r2SCAN on r2SCAN+rVV10 geometries run on hydroxylated (-111) surface of monoclinic HfO2 (2.3 terminal OH/nm², 2.3 bridging OH/nm², 2.3 H2O/nm²), Si atom (in C4H12NSi; bonded to 2 H and N, and to O of the surface) of the adsorbed product of the step O-H* + SiH2(NEt2)2 → O-SiH2(NEt2)* + HNEt2, surface concentration Γ = 0.76 nm⁻² (remark: the product may have lower forms) finished: ground-state q_Bader(Si) = 2.89 e, net Bader charge of the core-ionized silicon atom, core-hole charge included = 2.48 e, extra electrons in the adsorbate's Bader volumes with the core hole relative to the ground state (overestimate of charge transfer) = 0.30
r2SCAN+rVV10 run on GaN(0001) with OH (θ = 3/4) and H2O (θ = 1/4) coadsorbed on separate top-layer Ga atoms, surface O atom (bonded to Ga, and to Si of the adsorbate; level with the adsorbate-free surface's top heavy atom) beside the adsorbed product of the step O-H* + SiH3(NiPr2) → O-SiH3* + HNiPr2, surface concentration Γ = 0.95 nm⁻² (remark: the slab has an unscreened polarization field; the surface is metastable, as it has a lower form; the product may have lower forms) finished: length of the O–Ga bond = 1.81 Å, bond length between surface O and adsorbate Si = 1.61 Å
r2SCAN+rVV10 on r2SCAN geometries run on additional lanthanum atom in the amorphous Nb2O5 matrix, q = +3, mean over supercells (remark: not checked against measurements; a learned potential made the glass; a lower path may be missing; the glass settles at the lowest site, which raises the barrier) finished: overall barrier to travel 10 Å from the most stable position = 2.75 eV
r2SCAN ΔSCF run on diamond-cubic germanium, fluorine–bismuth defect pair (F_{i}–Bi_{Ge}), at the measured lattice, charge 0, atom: Bi with 4 Ge at 2.68 to 2.80 Å, part of the defect (remark: such values missed their lab check, which had only other elements; one k-point can split like atoms by about 0.3 eV; the frozen core may make Bi's shifts too large) finished: Bi 4f binding energy minus that of bismuth substituting for germanium in charge state +1 = -0.48 eV, Bi 4f initial-state CLS vs. Bi_Ge (q = +1) = -0.48 eV, core-hole screening contribution to the Bi 4f binding-energy shift with respect to substitutional Bi_Ge with charge +1 = 0.00 eV